Crystal, Space group, System, Functional, Remark, Result
Mn(OH)Cl, Pnma, "(101) surface, ending in Cl over Cl and H, from the bulk band edges", r²SCAN+U+rVV10, -, valence band maximum below the vacuum level 6.68 eV
Sr2Pt(OH)8, No. 14, "O vacancy defect (Vac_O), Wyck. 4e, frac. coords 0.44 0.73 0.47, defect's lowest-energy growth limit", r²SCAN with HSE06 band edges, further charges may be stable, "E_f(q = 0, EF = E_VBM) 2.55 eV"
Sr2NiO4, No. 227, -, r2SCAN, -, μ0M 0.44 T; spin polarisation P(EF) -100 %
Sr3CuPtO6, No. 15, -, r2SCAN, -, formation energy relative to the convex hull 0.0 meV atom⁻¹; cohesive energy of the solid 5.00 eV per atom; volumetric mass density 6.74 g/cm³; SOC-corrected formation energy -2.102 eV per atom
Zr2Fe3Ge, P63/mmc, "(0001) surface, ending in half a plane of Ge over Zr", r2SCAN, -, Δz of surface Ge (positive away from the slab center) -0.01 Å
LaVO4, P21/c, interstitial H, DD-RSH-CAM, -, (+/0) defect level above the top of the valence band 3.72 eV; donor ionization energy (+/0) 2.97 eV
Nb3Se2S2, No. 176, random solid solution, r2SCAN, -, mixing enthalpy ΔH_mix 9.8 meV atom⁻¹; enthalpic interaction parameter 0.069 eV per shared site; volumetric mass density 5.73 g/cm³; (V − V_Vegard)/V_Vegard 0.1 %
molybdenite (molybdenum disulfide), No. 194, C–Se defect pair (C_S–Se_S), r2SCAN, C_S–Se_S(-1) has its parts in two layers; C_S–Se_S(-2) has its parts in two layers, (-/2-) defect level above the top of the valence band 1.06 eV
La3FeO7(101), No. 63, "top layer half a layer of O, then O and O, from the bulk band edges", r2SCAN, -, EA 5.16 eV
FeCo6Al5, No. 65, -, r2SCAN, -, mean atomic volume 11.4 Å³/atom
BaAs2O6(110), No. 15, "top layer O, then Ba, from the bulk band edges", r2SCAN, -, EA 2.66 eV
La2Ni3, Cmce, "(001) surface, ending in half a plane of Ni over La", r2SCAN, -, E_surf 1.18 J/m2
SRO (SrRuO3), No. 8, "(20-1) facet, top layer Sr, then O and, on the other side, top layer SrO, then 2 O", r2SCAN, -, averaged surface energy E_surf 0.82 J/m2; mean tensile surface stress τ (in-plane average) 0.2 N/m
C13H13AgN4O3S(010), No. 2, "top layer H, then 2 H and C, from the bulk band edges", HSE06, -, valence band maximum below the vacuum level 5.68 eV
ErAu, Pm-3m, "(100) surface, ending in half a plane of Au over Er", r2SCAN, -, mean in-plane tensile surface stress 0.4 N/m
lanthanum zirconate (La2Zr2O7), No. 227, Co substitutional on Zr (Co_Zr), r²SCAN with HSE06 band edges, further charges may be stable, FWHM at 300 K of the luminescence from hole capture by a centre of charge -2 0.59 eV
K2PbO2, P-1, "(010) surface, ending in Pb over K", r2SCAN, -, E_surf 0.26 J/m2
CuC4NH3I, No. 2, -, r²SCAN+rVV10, -, monolayer thickness excluding van der Waals radii 5.52 Å; bulk layer spacing d 6.71 Å; min. interlayer contact length 2.81 Å
Ni2ZrSn, No. 225, "neutral Zr vacancy defect (Vac_Zr), Zr-rich limit", r2SCAN, -, ΔEf 1.79 eV
barium hexafluoroplumbate (BaPbF6), No. 148, S substitutional on F (S_F), r²SCAN with HSE06 band edges, further charges may be stable, FWHM at 300 K of the luminescence from hole capture by a centre of charge -1 0.71 eV
ordered zinc-blende Si0.5Ge0.5, -, "Ag_i migration, 1+ charge state", RPA+ on r²SCAN's orbitals, -, migration barrier in all three dimensions 0.40 eV
Ca4Bi2O, I4/mmm, "interstitial Bi, in the growth that favours it most", r²SCAN+rVV10 with HSE06 band edges, -, "E_f(q = -1, EF = E_VBM) 3.46 eV"
SrZn2O3, Immm, "Li on Sr's site, in the growth that favours it most", r²SCAN with HSE06 band edges, further charges may be stable, defect formation energy at mid-gap 0.62 eV
ScGaO3, No. 15, "neutral Sc vacancy defect (Vac_Sc), 4e site (0, 0.1, 0.25), under Sc-rich conditions", r2SCAN, -, energy of formation with atoms fixed at their unrelaxed positions 15.51 eV; net magnetic moment change Δμ 1 Bohr magnetons